crystal; functional; remark; valence band offset E_v(film) − E_v(substrate) [eV]; conduction band offset E_c(film) − E_c(substrate) [eV]
Pbcn AlTaO4(001) on P63mc MgTe(10-10); r2SCAN+rVV10 with HSE06 band edges; -; -3.69; -1.82
tetragonal SrHBr(001) grown on triclinic Nb2Se9(001); r2SCAN+rVV10 with HSE06 band edges; -; -0.702; 2.59
Pnma SnSe(100) on R-3c Al2O3(01-12), fit 2; r2SCAN+rVV10 with HSE06 band edges; -; 3.67; -3.54
α-CaF2(110) grown on monoclinic LaTaO4(100); r2SCAN+rVV10 with HSE06 band edges; -; -2.48; 2.02
triclinic HfZrO4(001) [baddeleyite (001)] grown on orthorhombic perovskite YScO3(110); r2SCAN+rVV10 with HSE06 band edges; -; -0.0839; -1.02
tetragonal ScVO4(101) grown on cubic Si(110); r2SCAN+rVV10 with HSE06 band edges; -; -3.17; -0.151
cubic CdTe(100) grown on tetragonal ThOS(001); r2SCAN+rVV10 with HSE06 band edges; -; 1.80; 1.25
P-3m1 SnSe2(0001) on I-42m Ag2BaGeS4(100); r2SCAN+rVV10 with HSE06 band edges; -; -0.756; -1.11
monoclinic Ba2ZnO3(001) grown on cubic ZnS(110); r2SCAN+rVV10 with HSE06 band edges; -; -0.640; 0.425
cubic PbS(100) grown on rhombohedral NaRhO2(10-14); r2SCAN+rVV10 with HSE06 band edges; -; 0.347; -2.46
R3m MoS2(0001) on Fd-3m Ge(100), fit 2; r2SCAN+rVV10 with HSE06 band edges; -; -0.979; -0.239
trigonal SnS2(0001) grown on cubic GaN(111)A; r2SCAN+rVV10 with HSE06 band edges; -; 0.750; 0.0292
monoclinic As2Se3(010) grown on hexagonal MoSe2(0001); r2SCAN+rVV10 with HSE06 band edges; -; -0.256; 0.308
Pnma MoO3(100) on F-43m DyNiSb(110); r2SCAN+rVV10 with HSE06 band edges; 4f levels left out; -2.95; -0.175
orthorhombic Ca3SiO(110) grown on trigonal ZrSe2(0001); r2SCAN+rVV10 with HSE06 band edges; -; 0.882; 0.590
rhombohedral KPrS2(0001) grown on orthorhombic GeS(100); r2SCAN+rVV10 with HSE06 band edges; 4f levels left out; 1.08; 2.46
trigonal Cs2PtC2(10-10) grown on cubic BaF2(111); r2SCAN+rVV10 with HSE06 band edges; -; 6.72; -0.597
loellingite FeAs2(010) grown on tetragonal CuInSe2(103); r2SCAN+rVV10 with HSE06 band edges; -; -0.263; 0.319
trigonal CaMg2Bi2(0001) grown on vacancy-ordered double perovskite Cs2ZrCl6(111); r2SCAN+rVV10 with HSE06 band edges; -; 5.01; 0.656
hexagonal MoSe2(0001) grown on cubic BeS(110), coincidence cell 2; r2SCAN+rVV10 with HSE06 band edges; -; 1.70; -0.978
tetragonal TlSe(110) grown on cubic Si(100); r2SCAN+rVV10 with HSE06 band edges; -; 0.351; -0.242
B1 LiF(100) grown on rhombohedral MgCN2(11-20); r2SCAN+rVV10 with HSE06 band edges; -; -4.12; 2.70
Fm-3m RbH(100) on Fm-3m CsF(100); r2SCAN+rVV10 with HSE06 band edges; -; 3.45; 0.00764
tetragonal HgCdTe2(001) [zincblende (100)] grown on rhombohedral AgScO2(01-12); r2SCAN+rVV10 with HSE06 band edges; -; 1.33; -1.76
B3 BeTe(110) grown on trigonal La2O3(0001); r2SCAN+rVV10 with HSE06 band edges; -; 1.91; -0.976
half-Heusler HoNiSb(110) grown on tetragonal CuGaS2(110); r2SCAN+rVV10 with HSE06 band edges; 4f levels left out; 0.906; -0.863
Fm-3m K2SiF6(111) on Fm-3m RbF(100); r2SCAN+rVV10 with HSE06 band edges; -; -1.75; 0.710
cubic BeSe(111)A grown on rhombohedral YOF(0001); r2SCAN+rVV10 with HSE06 band edges; -; 3.11; -0.217
C2/m Y2Si2O7(010) on P42/mnm SnO2(110); r2SCAN+rVV10 with HSE06 band edges; -; 0.370; 4.14
tetragonal HgI2(001) grown on orthorhombic Cs2P3(001), coincidence cell 2; r2SCAN+rVV10 with HSE06 band edges; -; -0.335; 0.0452
tetragonal LuPO4(100) grown on monoclinic Y2GeO5(20-1); r2SCAN+rVV10 with HSE06 band edges; -; -0.742; 1.69
orthorhombic Ag2SeO4(001) grown on hexagonal MoTe2(0001); r2SCAN+rVV10 with HSE06 band edges; -; -0.856; -0.0303